Computed values

r2SCAN run on HgMn(SCN)4 [I-4] finished: average QTAIM charge of Hg = 0.64 e, average QTAIM charge of Mn = 1.58 e, average QTAIM charge of C = 0.59 e, average QTAIM charge of N = -1.44 e, average QTAIM charge of S = 0.30 e
r2SCAN+rVV10 run on Y5GaS9 [P-1] finished: average QTAIM charge of Y = 2.04 e, average QTAIM charge of Ga = 1.36 e, average QTAIM charge of S = -1.28 e
r2SCAN run on ScNiRhCu [Pmmm] finished: average QTAIM charge of Sc = 1.55 e, average QTAIM charge of Ni = -0.40 e, average QTAIM charge of Rh = -0.90 e, average QTAIM charge of Cu = -0.25 e
r2SCAN+U run on BiFeSc2O6 [R3] finished: average QTAIM charge of Bi = 1.90 e, average QTAIM charge of Fe = 1.91 e, average QTAIM charge of Sc = 2.10 e, average QTAIM charge of O = -1.33 e
r2SCAN+rVV10 run on Na4Ba2SrAs4 [Immm] finished: average QTAIM charge of Na = 0.77 e, average QTAIM charge of Ba = 1.23 e, average QTAIM charge of Sr = 1.44 e, average QTAIM charge of As = -1.75 e
r2SCAN run on SrMg2CoH8 [P-3m1] finished: average QTAIM charge of Sr = 1.52 e, average QTAIM charge of Mg = 1.68 e, average QTAIM charge of Co = 0.03 e, average QTAIM charge of H = -0.61 e
r2SCAN run on AcThPt2 [R-3m] finished: average QTAIM charge of Ac = 1.66 e, average QTAIM charge of Th = 1.89 e, average QTAIM charge of Pt = -1.77 e
r2SCAN run on Mg2Ag3 [C2/m] finished: average QTAIM charge of Mg = 1.53 e, average QTAIM charge of Ag = -1.02 e
r2SCAN run on Fe3PdPt12 [P4/mmm] finished: average QTAIM charge of Fe = 1.05 e, average QTAIM charge of Pd = 0.15 e, average QTAIM charge of Pt = -0.28 e
r2SCAN run on Ti2Fe3Pt4 [C2/m] finished: average QTAIM charge of Ti = 1.53 e, average QTAIM charge of Fe = 0.42 e, average QTAIM charge of Pt = -1.08 e
r2SCAN+rVV10 run on CsPbPaS4 [Imma] finished: average QTAIM charge of Cs = 0.81 e, average QTAIM charge of Pb = 1.07 e, average QTAIM charge of Pa = 2.33 e, average QTAIM charge of S = -1.05 e
r2SCAN run on Hg2Mo2TeO9 [P21/c] finished: average QTAIM charge of Hg = 0.70 e, average QTAIM charge of Mo = 2.78 e, average QTAIM charge of Te = 2.44 e, average QTAIM charge of O = -1.04 e
r2SCAN+rVV10 run on Ag2InPaI8 [P-1] finished: average QTAIM charge of Ag = 0.35 e, average QTAIM charge of In = 0.69 e, average QTAIM charge of Pa = 2.11 e, average QTAIM charge of I = -0.44 e
r2SCAN run on VWFe [P4/nmm] finished: average QTAIM charge of V = 0.80 e, average QTAIM charge of W = -0.43 e, average QTAIM charge of Fe = -0.36 e
r2SCAN run on In3Sb5O12 [I-43m] finished: average QTAIM charge of In = 2.02 e, average QTAIM charge of Sb = 1.91 e, average QTAIM charge of O = -1.30 e
r2SCAN+rVV10 run on Pt2IrTe6 [C2/m] finished: average QTAIM charge of Pt = -0.45 e, average QTAIM charge of Ir = -0.37 e, average QTAIM charge of Te = 0.21 e
r2SCAN+rVV10 run on Cs2NaInBr4 [P2/m] finished: average QTAIM charge of Cs = 0.82 e, average QTAIM charge of Na = 0.89 e, average QTAIM charge of In = 0.71 e, average QTAIM charge of Br = -0.81 e
r2SCAN run on Ag3RhF7 [Cm] finished: average QTAIM charge of Ag = 0.91 e, average QTAIM charge of Rh = 1.78 e, average QTAIM charge of F = -0.65 e
r2SCAN run on Rb2Pa(PO4)2 [P-3] finished: average QTAIM charge of Rb = 0.90 e, average QTAIM charge of Pa = 2.83 e, average QTAIM charge of P = 3.87 e, average QTAIM charge of O = -1.54 e
r2SCAN run on TbIrSi [Pnma] finished: average QTAIM charge of Tb = 1.57 e, average QTAIM charge of Ir = -1.69 e, average QTAIM charge of Si = 0.12 e
r2SCAN run on Zr4ZnAs [P4/mcc] finished: average QTAIM charge of Zr = 0.73 e, average QTAIM charge of Zn = -1.38 e, average QTAIM charge of As = -1.52 e
r2SCAN run on TiPd6Te [P4/mmm] finished: average QTAIM charge of Ti = 1.60 e, average QTAIM charge of Pd = -0.30 e, average QTAIM charge of Te = 0.19 e
r2SCAN run on Mg30CdZnO32 [P4/mmm] finished: average QTAIM charge of Mg = 1.74 e, average QTAIM charge of Cd = 1.21 e, average QTAIM charge of Zn = 1.30 e, average QTAIM charge of O = -1.71 e
r2SCAN run on PuPd2Au4 [I4/mmm] finished: average QTAIM charge of Pu = 1.65 e, average QTAIM charge of Pd = -0.03 e, average QTAIM charge of Au = -0.40 e
r2SCAN run on Mg2Ir2Sn [Immm] finished: average QTAIM charge of Mg = 1.61 e, average QTAIM charge of Ir = -1.81 e, average QTAIM charge of Sn = 0.40 e
r2SCAN+rVV10 run on C7H8ClN3O4S2 [P21] finished: average QTAIM charge of C = 0.16 e, average QTAIM charge of H = 0.30 e, average QTAIM charge of O = -1.39 e, average QTAIM charge of N = -1.38 e, average QTAIM charge of S = 3.21 e, average QTAIM charge of Cl = -0.20 e
r2SCAN+rVV10 run on AmO2(H2AsO4)2·H2O [C2/c] finished: average QTAIM charge of Am = 2.68 e, average QTAIM charge of H = 0.65 e, average QTAIM charge of As = 2.85 e, average QTAIM charge of O = -1.12 e
r2SCAN+rVV10 run on La8GaSb5 [I-4] finished: average QTAIM charge of La = 1.31 e, average QTAIM charge of Ga = -1.81 e, average QTAIM charge of Sb = -1.74 e
r2SCAN run on UAsP [P4/nmm] finished: average QTAIM charge of U = 1.73 e, average QTAIM charge of As = -0.49 e, average QTAIM charge of P = -1.24 e
r2SCAN run on Dy4Ni10Ga21 [C2/m] finished: average QTAIM charge of Dy = 1.50 e, average QTAIM charge of Ni = -0.64 e, average QTAIM charge of Ga = 0.02 e
r2SCAN run on rhombohedral aluminum carbide finished: average QTAIM charge of Al = 2.37 e, average QTAIM charge of C = -3.16 e
r2SCAN+rVV10 run on C24H14 [P21/c] finished: average QTAIM charge of C = -0.03 e, average QTAIM charge of H = 0.05 e